Calculated properties

[SOGGA] rhombohedral Pd3HfSe5 (#146): density of electronic states g(E) within roughly 0.2 eV on either side of the Fermi level = 0.251 states/eV per atom
[rVV10] tetragonal V2Sn (#139), external pressure of 9 GPa: density of electronic states g(E) within roughly 0.2 eV on either side of the Fermi level = 0.688 states/eV per atom, average Fermi velocity = 3.213 10⁵ m/s
[optB88-vdW] ZrTiGe (P-62m): density of electronic states g(E) within roughly 0.2 eV on either side of the Fermi level = 0.689 states/eV per atom
[MS0] rhombohedral BaAl2As2 (#166), fixed BaGa2As2 cell: density of electronic states g(E) within roughly 0.2 eV on either side of the Fermi level = 0.047 states/eV per atom
[TM] tetragonal SrNi2B2N (#139): density of electronic states g(E) within roughly 0.2 eV on either side of the Fermi level = 0.526 states/eV per atom
[HSE06] hexagonal BaPtGa (#187): density of electronic states g(E) within roughly 0.2 eV on either side of the Fermi level = 0.596 states/eV per atom, average Fermi velocity = 5.343 10⁵ m/s
[PBEsol] orthorhombic NbW2MoC4 (#35): density of electronic states g(E) within roughly 0.2 eV on either side of the Fermi level = 0.373 states/eV per atom, arithmetic mean of the Voigt and Reuss shear moduli = 229.8 GPa, isotropic Young's modulus in the Voigt–Reuss–Hill (VRH) scheme = 569.7 GPa, ν (Hill average) = 0.240, isotropic aggregate VP = 7.492 km s⁻¹, transverse sound velocity vt of the polycrystalline aggregate = 4.384 km s⁻¹
[PBEsol] trigonal Co2Al3 (#164): density of electronic states g(E) within roughly 0.2 eV on either side of the Fermi level = 0.784 states/eV per atom, arithmetic mean of the Voigt and Reuss shear moduli = 84.94 GPa, isotropic Young's modulus in the Voigt–Reuss–Hill (VRH) scheme = 214.3 GPa, elastic constant C11 = 259.9 GPa, elastic constant C12 = 106.5 GPa, elastic constant C13 = 76.42 GPa